First-principles data

We ran DFT-r2SCAN on Ti2Ni-type Mg$_{2}$Pd and found that its max. phonon frequency is 314 1/cm, its phonon band center is 179 1/cm, its Debye temperature from the first moment of the phonon density of states is 344 K, its widest phononic band gap is 9 1/cm, its zero-point energy (ZPE) is 33.4 meV per atom and its specific heat c$_{v}$ at 298 K is 0.449 kJ/(kg K). When Fr$_{2}$BeTe$_{2}$ (Ibam) is calculated with r2SCAN+rVV10, the max. phonon frequency is 433 1/cm. We ran r2SCAN+U on Co$_{2}$P$_{5}$O$_{15}$ (P2/c) (remark: may be too low, without LO-TO splitting) and found that its max. phonon frequency is 1264 1/cm. We ran DFT-r2SCAN on silver chromate (Fd-3m) and found that its max. phonon frequency is 902 1/cm, its highest LO phonon frequency at Γ is 902 1/cm, its phonon band center is 310 1/cm, its Debye temperature from the first moment of the phonon density of states is 594 K, its widest phononic band gap is 419 1/cm and its zero-point energy (ZPE) is 57.6 meV per atom. We ran DFT-r2SCAN on cesium tetrafluoroberyllate (Pnma) and found that its max. phonon frequency is 865 1/cm, its highest LO phonon frequency at Γ is 865 1/cm, its phonon band center is 267 1/cm, its Debye temperature from the first moment of the phonon density of states is 512 K, its widest phononic band gap is 243 1/cm and its zero-point energy (ZPE) is 49.7 meV per atom. We ran r2SCAN+rVV10 on BaAgSb (P6$_{3}$/mmc) (remark: may be too low, without LO-TO splitting) and found that its max. phonon frequency is 162 1/cm. We ran DFT-r2SCAN on BaYInO$_{4}$ (P2$_{1}$/c) and found that its max. phonon frequency is 661 1/cm, its phonon band center is 275 1/cm, its Debye temperature from the first moment of the phonon density of states is 527 K, its widest phononic band gap is 12 1/cm, its zero-point energy (ZPE) is 51.1 meV per atom and its specific heat c$_{v}$ at 298 K is 0.363 kJ/(kg K). We ran DFT-r2SCAN on KMoSbO$_{5}$ (P2$_{1}$/c) and found that its max. phonon frequency is 962 1/cm, its highest LO phonon frequency at Γ is 962 1/cm, its phonon band center is 330 1/cm, its Debye temperature from the first moment of the phonon density of states is 633 K, its widest phononic band gap is 80 1/cm and its zero-point energy (ZPE) is 61.4 meV per atom. We ran DFT-r2SCAN on olivine-type NaErGeO$_{4}$ and found that its max. phonon frequency is 861 1/cm, its highest LO phonon frequency at Γ is 861 1/cm, its phonon band center is 348 1/cm, its Debye temperature from the first moment of the phonon density of states is 667 K, its widest phononic band gap is 100 1/cm and its zero-point energy (ZPE) is 64.7 meV per atom. When DyGa (Cmcm) is calculated with DFT-r2SCAN, the max. phonon frequency is 203 1/cm, the phonon band center is 117 1/cm, the Debye temperature from the first moment of the phonon density of states is 224 K, the widest phononic band gap is 21 1/cm, the zero-point energy (ZPE) is 21.7 meV per atom and the specific heat c$_{v}$ at 298 K is 0.209 kJ/(kg K). When Tl$_{2}$PbCu(NO$_{2}$)$_{6}$ (Fmmm) is calculated with DFT-r2SCAN, the max. phonon frequency is 1391 1/cm, the phonon band center is 433 1/cm, the Debye temperature from the first moment of the phonon density of states is 831 K, the widest phononic band gap is 418 1/cm, the zero-point energy (ZPE) is 80.5 meV per atom and the specific heat c$_{v}$ at 298 K is 0.414 kJ/(kg K). When WMoS4 (P-3m1) is calculated with r2SCAN+rVV10, the max. phonon frequency is 473 1/cm, the phonon band center is 291 1/cm, the Debye temperature from the first moment of the phonon density of states is 557 K, the widest phononic band gap is 43 1/cm, the zero-point energy (ZPE) is 54.0 meV per atom and the specific heat c$_{v}$ at 298 K is 0.307 kJ/(kg K). We ran r2SCAN+U on Ag6MnF12 (R-3) (remark: may be too low, without LO-TO splitting) and found that its max. phonon frequency is 575 1/cm. We ran DFT-r2SCAN on X1-LSO and found that its max. phonon frequency is 1058 1/cm, its highest LO phonon frequency at Γ is 1052 1/cm, its phonon band center is 407 1/cm, its Debye temperature from the first moment of the phonon density of states is 780 K, its widest phononic band gap is 208 1/cm and its zero-point energy (ZPE) is 75.6 meV per atom. We ran DFT-r2SCAN on SrMg$_{2}$P$_{2}$ (P-3m1) and found that its max. phonon frequency is 379 1/cm, its highest LO phonon frequency at Γ is 379 1/cm, its phonon band center is 220 1/cm, its Debye temperature from the first moment of the phonon density of states is 421 K, its widest phononic band gap is 0 1/cm and its zero-point energy (ZPE) is 40.9 meV per atom. When chalcopyrite silver indium sulfide is calculated with DFT-r2SCAN, the max. phonon frequency is 344 1/cm, the highest LO phonon frequency at Γ is 344 1/cm, the phonon band center is 171 1/cm, the Debye temperature from the first moment of the phonon density of states is 328 K, the widest phononic band gap is 52 1/cm and the zero-point energy (ZPE) is 31.8 meV per atom. Experiment gives it a Debye temperature of 201 K (chalcopyrite). When Bi$_{4}$MgTe$_{7}$ (P-3m1) is calculated with r2SCAN+rVV10, the max. phonon frequency is 234 1/cm, the highest LO phonon frequency at Γ is 234 1/cm, the phonon band center is 91 1/cm, the Debye temperature from the first moment of the phonon density of states is 174 K, the widest phononic band gap is 7 1/cm and the zero-point energy (ZPE) is 16.9 meV per atom. We ran DFT-r2SCAN on Dy(HCO2)3 (R3m) and found that its max. phonon frequency is 3071 1/cm, its phonon band center is 841 1/cm, its Debye temperature from the first moment of the phonon density of states is 1613 K, its widest phononic band gap is 1364 1/cm, its zero-point energy (ZPE) is 156.4 meV per atom and its specific heat c$_{v}$ at 298 K is 0.582 kJ/(kg K). We ran r2SCAN+rVV10 on MgGa$_{2}$Te$_{2}$Se$_{2}$ (P1) and found that its max. phonon frequency is 303 1/cm, its highest LO phonon frequency at Γ is 303 1/cm, its phonon band center is 153 1/cm, its Debye temperature from the first moment of the phonon density of states is 294 K, its widest phononic band gap is 21 1/cm and its zero-point energy (ZPE) is 28.5 meV per atom. We ran DFT-r2SCAN on Y2Fe2Si2C (C2/m) and found that its max. phonon frequency is 845 1/cm, its phonon band center is 279 1/cm, its Debye temperature from the first moment of the phonon density of states is 535 K, its widest phononic band gap is 342 1/cm, its zero-point energy (ZPE) is 51.9 meV per atom and its specific heat c$_{v}$ at 298 K is 0.413 kJ/(kg K). When magnesium gallium selenide (R-3m) is calculated with r2SCAN+rVV10, the max. phonon frequency is 338 1/cm, the highest LO phonon frequency at Γ is 338 1/cm, the phonon band center is 168 1/cm, the Debye temperature from the first moment of the phonon density of states is 323 K, the widest phononic band gap is 12 1/cm and the zero-point energy (ZPE) is 31.3 meV per atom. We ran r2SCAN+rVV10 on CsSmZnTe$_{3}$ (Cmcm) and found that its max. phonon frequency is 194 1/cm, its highest LO phonon frequency at Γ is 194 1/cm, its phonon band center is 95 1/cm, its Debye temperature from the first moment of the phonon density of states is 181 K, its widest phononic band gap is 0 1/cm and its zero-point energy (ZPE) is 17.6 meV per atom. When KCr3(SO4)2(OH)6 (R-3m) is calculated with r2SCAN+U, the max. phonon frequency is 3655 1/cm, the highest LO phonon frequency at Γ is 3655 1/cm, the phonon band center is 751 1/cm, the Debye temperature from the first moment of the phonon density of states is 1442 K, the widest phononic band gap is 2357 1/cm and the zero-point energy (ZPE) is 139.7 meV per atom. We ran DFT-r2SCAN on silicon pyrophosphate (P2$_{1}$/c) and found that its max. phonon frequency is 1309 1/cm, its highest LO phonon frequency at Γ is 1309 1/cm, its phonon band center is 588 1/cm, its Debye temperature from the first moment of the phonon density of states is 1127 K, its widest phononic band gap is 193 1/cm and its zero-point energy (ZPE) is 109.3 meV per atom. We ran r2SCAN+rVV10 on C$_{2}$H$_{6}$MnO$_{6}$P$_{2}$ (P-1) and found that its max. phonon frequency is 3099 1/cm, its phonon band center is 928 1/cm, its Debye temperature from the first moment of the phonon density of states is 1781 K, its widest phononic band gap is 1426 1/cm, its zero-point energy (ZPE) is 172.6 meV per atom and its specific heat c$_{v}$ at 298 K is 0.820 kJ/(kg K). When GaSiTe (R-3m) is calculated with r2SCAN+rVV10, the max. phonon frequency is 463 1/cm, the phonon band center is 199 1/cm, the Debye temperature from the first moment of the phonon density of states is 382 K, the widest phononic band gap is 44 1/cm, the zero-point energy (ZPE) is 37.0 meV per atom and the specific heat c$_{v}$ at 298 K is 0.301 kJ/(kg K). We ran DFT-r2SCAN on Zn$_{2}$SnGeN$_{4}$ (I-4) and found that its max. phonon frequency is 756 1/cm, its highest LO phonon frequency at Γ is 756 1/cm, its phonon band center is 386 1/cm, its Debye temperature from the first moment of the phonon density of states is 740 K, its widest phononic band gap is 118 1/cm and its zero-point energy (ZPE) is 71.7 meV per atom. When BaZn$_{2}$(AsO$_{4}$)$_{2}$ (R-3) is calculated with DFT-r2SCAN, the max. phonon frequency is 908 1/cm, the highest LO phonon frequency at Γ is 908 1/cm, the phonon band center is 359 1/cm, the Debye temperature from the first moment of the phonon density of states is 689 K, the widest phononic band gap is 254 1/cm and the zero-point energy (ZPE) is 66.8 meV per atom. We ran DFT-r2SCAN on RbCr$_{3}$S$_{5}$ (C2/m) and found that its max. phonon frequency is 388 1/cm, its highest LO phonon frequency at Γ is 382 1/cm, its phonon band center is 231 1/cm, its Debye temperature from the first moment of the phonon density of states is 443 K, its widest phononic band gap is 0 1/cm and its zero-point energy (ZPE) is 43.0 meV per atom. We ran r2SCAN+U+rVV10 on CrTa$_{2}$F$_{12}$ (P-1) and found that its max. phonon frequency is 740 1/cm, its highest LO phonon frequency at Γ is 739 1/cm, its phonon band center is 295 1/cm, its Debye temperature from the first moment of the phonon density of states is 565 K, its widest phononic band gap is 53 1/cm and its zero-point energy (ZPE) is 54.8 meV per atom. When ordered Cr$_{3}$Ga$_{0.5}$Al$_{0.5}$ (Pm-3) is calculated with DFT-r2SCAN, the max. phonon frequency is 346 1/cm, the phonon band center is 200 1/cm, the Debye temperature from the first moment of the phonon density of states is 383 K, the widest phononic band gap is 37 1/cm, the zero-point energy (ZPE) is 37.1 meV per atom and the specific heat c$_{v}$ at 298 K is 0.449 kJ/(kg K). We ran DFT-r2SCAN on V$_{3}$Zn$_{2}$N (P4$_{1}$32) (remark: may be too low, without LO-TO splitting) and found that its max. phonon frequency is 623 1/cm.